Within r2SCAN, Sr3Ga4Ge2 [No. 12] is found to have an elastic tensor component C44 of 43.4 GPa, an elastic tensor component C55 of 44.3 GPa, an elastic tensor component C66 of 42.6 GPa, an elastic tensor component C15 of -7.5 GPa, an elastic tensor component C25 of -7.5 GPa and an elastic tensor component C35 of -15.2 GPa.

Within r2SCAN, Y2Ga8Al [P4/mmm] is found to have an elastic tensor component C11 of 110 GPa, an elastic tensor component C12 of 36.9 GPa, an elastic tensor component C13 of 57.7 GPa, an elastic tensor component C33 of 106 GPa, an elastic tensor component C44 of 35.9 GPa and an elastic tensor component C66 of 19.7 GPa.

C9H13N4NdO9 [P-1] was studied in r2SCAN+rVV10, where its elastic tensor component C45 equals 1.5 GPa, its elastic tensor component C46 equals 6.1 GPa and its elastic tensor component C56 equals 1.5 GPa.

Within r2SCAN+rVV10, BaLa4S5 [No. 12] is found to have an elastic tensor component C11 of 114 GPa, an elastic tensor component C12 of 71.1 GPa, an elastic tensor component C13 of 48.3 GPa, an elastic tensor component C22 of 128 GPa, an elastic tensor component C23 of 32.9 GPa and an elastic tensor component C33 of 147 GPa.